DFT results

Within r2SCAN meta-GGA, the (110) surface plane of H6 Rb3 Rh1 (space group Fm-3m) (6.1 Å thick) is found to have a computed band-gap energy of 2.37 eV.
The (11-20) surface plane of Ir2 Ni1 Ru3 (space group P3m1) (5.4 Å thick) was studied in DFT (PBEsol), where its E_surf equals 3.52 J m-2.
A neutral Ta monovacancy (V_Ta) (next to 7 Ta and 7 W) in Ta7 W5 (space group Cmmm) (24-site supercell) was studied in r2SCAN meta-GGA, where its greatest distance moved by any host atom equals 0.062 Å.
Within DFT (PBEsol), the (100) surface plane of Mn1 Pt2 Zr1 (space group I-4m2) (7.8 Å thick) is found to have a DOS near EF (about ±0.2 eV) of 0.882 states/eV per atom, an electron spin polarization in an energy window around EF of -19.62 % and a largest single-site spin moment (m_max) of 3.892 Bohr magnetons.